First-principles data

The reaction Si-C + H2S → Si-SH + H-C of one molecule with one Si-C bond in hydrogenated amorphous silicon carbonitride (SiCN:H) with 39% H (modelled as Si36N22C28H54) (at one 1.84 Å bond picked as typical, with the attacked Si bonded to 2 N and 2 C, and the leaving C to 2 H and 2 Si at angles of 106°, 113° and 114° to the bond) was studied in PBE0-D3(BJ) on r2SCAN+rVV10 geometries (remark: the glass is a bond-switching model), where its theoretical gap of the cell at Γ (before the molecule comes) equals 5.67 eV, its theoretical gap of the cell at Γ (with the molecule beside it, before it reacts) equals 5.67 eV, its theoretical gap of the cell at Γ (at the transition state) equals 5.59 eV and its theoretical gap of the cell at Γ (in the product) equals 5.64 eV.